Task: estimate the r²SCAN result for the 189Os nuclear gamma resonance (NGR) spectrum of DyOsB4 (dysprosium osmium boride) (Pbam).
Answer: Os IS (vs. 189Ir source) 0.13 mm/s

Task: estimate the r²SCAN result for Li2NpPuS4 (P2/m).
Answer: opposite-spin valence band edge below the VBM 2.22 eV and energy of the other spin channel's band edge above the conduction band minimum 0.83 eV

Q: What does r²SCAN give for LiYO2 (Pnma)?
A: The principal EFG component V_zz at the Li site is -0.26 ×10²¹ V/m², the EFG asymmetry parameter η at the Li site is 0.10, the Li quadrupolar coupling magnitude is 0.255 MHz, the frequency of the uppermost Li NQR line is 0.128 MHz, the principal EFG component V_zz at the Y site is 3.58 ×10²¹ V/m² and the EFG asymmetry parameter η at the Y site is 0.80.

Q: What does r2SCAN + spin-orbit coupling give for K3NiO2 (potassium nickel oxide) (P42/mnm)?
A: The MAE density is 0.41 MJ/m³, the magnetocrystalline anisotropy (MCA) is 0.32 meV per magnetic atom and the spin-only magnetisation is 0.09 T.

Task: estimate the r²SCAN result for Ni6As (nickel arsenide) (P4/mmm).
Answer: distance between the nearest nickel and arsenic atoms 2.35 Å and shortest Ni–Ni distance 2.47 Å

Task: estimate the r²SCAN result for the Y-In-Ga compound Y2In3Ga2 (Cmmm).
Answer: 4s-projected electron count per Ga site in the occupied bands 1.0, occupied Ga 4s band center relative to the Fermi level -7.07 eV, 4p-projected electron count per Ga site in the occupied bands 2.4 and occupied Ga 4p band center relative to the Fermi level -2.76 eV

Task: estimate the r²SCAN result for Cu4S2SeTe (I-4).
Answer: K_0 80 GPa

Q: What does r2SCAN+rVV10 give for Cs2Y2PaSe6 (cesium yttrium protactinium selenide) (C2/m)?
A: The convex hull distance ΔE_hull is 0.0 meV atom⁻¹, the cohesive energy E_c is 4.97 eV per atom, the ρ is 4.97 g/cc and the E_form (SOC) is -1.943 eV per atom.

Task: estimate the r2SCAN + spin-orbit coupling result for the Mg-Hf-Co-Ni compound MgHfCoNi (F-43m).
Answer: MAE density 0.63 MJ/m³ and magnetocrystalline anisotropy (MCA) 0.23 meV per magnetic atom

Q: What does r²SCAN give for NaVSe2F2 (P21)?
A: The V 3d partial density of states at the Fermi level per eV per V atom is 1.61, the Se 4p partial density of states at the Fermi level per eV per Se atom is 0.18 and the F 2p partial density of states at the Fermi level per eV per F atom is 0.13.

Task: estimate the r²SCAN result for AgMnZrS4 (silver manganese zirconium sulfide) (Imma).
Answer: convex hull distance ΔE_hull 18 meV atom⁻¹, cohesive energy E_c 4.49 eV per atom and ρ 4.31 g/cc

Q: What does r2SCAN + spin-orbit coupling give for CaNa4Se6Si2 (C2)?
A: The r2SCAN band gap with spin-orbit coupling is 3.21 eV.

Task: estimate the r²SCAN result for Ni4Al3Ge (nickel aluminum germanide) (R3).
Answer: enthalpy of formation -0.5 eV per atom

Q: What does r2SCAN+rVV10 shifted to the HSE06 gap give for KTlZnCl6 (potassium thallium zinc chloride) (P312)?
A: The ordinary index n_o at 589 nm (E ⊥ c) is 1.87 and the refractive index n in the crystallographic c direction at λ = 589 nm is 1.82.

Q: What does r2SCAN+U+rVV10 give for FeWCl5 (iron tungsten chloride) (C2/c)?
A: The magnetic moment per atom is 0.0 μ_B/atom.

Q: What does r²SCAN give for the Y-Ir-Al compound Y2Ir2Al (Immm)?
A: The unscreened intraband plasma energy is 3.54 eV, the lowest bare plasma energy over all polarisations is 2.43 eV, the energy of the lowest-lying plasmon is 13.25 eV, the solar absorptance α_s (opaque) is 46 %, the daylight transmission at 10 nm thickness is 37 % and the energy width ΔE of the hyperbolic window is 0.00 eV.

Task: estimate the r²SCAN result for SSc6Se3Si2 (C2/m).
Answer: bare plasma frequency ω_pl 3.72 eV, Fermi velocity v_F (rms) 5.65 ×10⁵ m/s, product of electrical resistivity ρ and carrier mean free path λ 21.0 ×10⁻¹⁶ Ω m², lowest plasma frequency ω_p 3.22 eV, maximum plasma frequency 3.96 eV and resistivity scaling figure of merit ρλ for the best axis 18.3 ×10⁻¹⁶ Ω m²

Task: estimate the r²SCAN result for Y3Ru2Pt (P4/mmm).
Answer: elastic stiffness constant C11 213 GPa, elastic stiffness constant C12 76.3 GPa, elastic stiffness constant C13 76.2 GPa, elastic stiffness constant C33 206 GPa, elastic stiffness constant C44 42.0 GPa and elastic stiffness constant C66 45.4 GPa

Task: estimate the r²SCAN result for NdRuSi (neodymium ruthenium silicide) (P4/nmm).
Answer: enthalpy of formation -0.8 eV per atom

Task: estimate the r2SCAN+rVV10 result for C12H14CdN4O7S (Cc).
Answer: distance between the nearest cadmium and nitrogen atoms 2.30 Å

Task: estimate the r²SCAN result for LiSr2TcO6 (lithium strontium technetium oxide) (P21/c).
Answer: conduction-band effective mass 1.10 m_e

Task: estimate the r2SCAN+U+rVV10 result for FeThCl6 (iron thorium chloride) (C2/c).
Answer: magnetic moment per atom 0.0 μ_B/atom

Q: What does r²SCAN give for the Pt-Au-Zn compound Pt2AuZn3 (P4/mmm)?
A: The maximum ρλ over the transport axes is 12.8 ×10⁻¹⁶ Ω m².

Q: What does r²SCAN give for the Ca-Pd-Au compound Ca8PdAu5 (I-4)?
A: The 4d-projected electron count per Pd site in the occupied bands is 9.7, the occupied Pd 4d band center relative to the Fermi level is -2.76 eV, the 5d-projected electron count per Au site in the occupied bands is 9.9 and the occupied Au 5d band center relative to the Fermi level is -4.79 eV.

Q: What does r2SCAN+U+rVV10 give for KFeRhCl6 (P312)?
A: The N_V (300 K) is 1.3e+21 per cm³, the splitting between the top valence band and the next same-spin band is 0.30 eV and the absolute energy difference between the majority- and minority-spin VBMs is 0.28 eV.

Q: What does r²SCAN give for AsMnNdO (P4/nmm)?
A: The principal EFG component V_zz at the Mn site is 2.10 ×10²¹ V/m², the EFG asymmetry parameter η at the Mn site is 0.00, the Mn quadrupolar coupling magnitude is 16.8 MHz, the frequency of the uppermost Mn NQR line is 5.03 MHz, the principal EFG component V_zz at the As site is -3.63 ×10²¹ V/m² and the EFG asymmetry parameter η at the As site is 0.00.

Task: estimate the r²SCAN result for GaLiO6Se2 (I-42d).
Answer: convex hull distance ΔE_hull 0.0 meV atom⁻¹, cohesive energy E_c 4.06 eV per atom and ρ 3.98 g/cc

Q: What does r2SCAN+rVV10 give for Bi2SbSe4 (C2/m)?
A: The average interband ε₂ between 800 and 2500 nm is 12.

Q: What does r2SCAN+rVV10 give for RbKBe2Cl6 (rubidium potassium beryllium chloride) (C2/c)?
A: The mean Bader basin volume V_Bader of Rb is 27.8 Å^3, the mean Bader basin volume V_Bader of K is 21.3 Å^3, the mean Bader basin volume V_Bader of Be is 2.1 Å^3 and the mean Bader basin volume V_Bader of Cl is 36.4 Å^3.

Q: What does r²SCAN give for the Zr-Ta-Sn compound ZrTaSn (I4/mmm)?
A: The shortest Ta–Ta distance is 2.87 Å and the distance between the nearest zirconium and tin atoms is 2.91 Å.

Task: estimate the r2SCAN+rVV10 result for Rb2CrU2Se6 (rubidium chromium uranium selenide) (C2/m).
Answer: Cr quadrupolar coupling magnitude 2.73 MHz and frequency of the uppermost Cr NQR line 1.36 MHz

Task: estimate the r²SCAN result for 3R-CaSi2.
Answer: principal EFG component V_zz at the Ca site -1.55 ×10²¹ V/m², EFG asymmetry parameter η at the Ca site 0.00, Ca quadrupolar coupling magnitude 1.53 MHz, frequency of the uppermost Ca NQR line 0.328 MHz, principal EFG component V_zz at the Si site -2.87 ×10²¹ V/m² and EFG asymmetry parameter η at the Si site 0.00